Simulation summary

According to r2SCAN+rVV10//rev-vdW-DF2, (CH3)3CNH2 adsorbed on Mo(110) precovered with 1.1 PhMe per nm² (slab area 1.75 × 10⁻¹⁴ cm² per cell) (remark: the same calculation in rev-vdW-DF2 missed its lab check on clean surfaces; the clean surface's cell may differ in width) has a change in adsorption energy relative to the clean surface (positive = weaker binding) of 0.19 eV.

At the RPBE//rev-vdW-DF2 level, CH2CH2OH adsorbed on Ru(0001) precovered with 2,4-dimethylpentadienyl at 1.3 per nm² (1.59 nm² cell, dmpd: 2,4-dimethylpentadienyl) (remark: the same calculation in rev-vdW-DF2 missed its lab check on clean surfaces; the clean surface's cell may differ in width) shows a change in adsorption energy relative to the clean surface (positive = weaker binding) of 0.18 eV.

At the RPBE//rev-vdW-DF2 level, adsorbed CH3CH(CH3)OH on Me-amd-precovered (2.5 nm⁻²) Rh(111) (1.57 nm² cell, Me-amd: N,N'-dimethylacetamidinate) (remark: the same calculation in rev-vdW-DF2 missed its lab check on clean surfaces; the clean surface's cell may differ in width; it binds differently on the clean surface) shows a change in adsorption energy relative to the clean surface (positive = weaker binding) of 0.31 eV.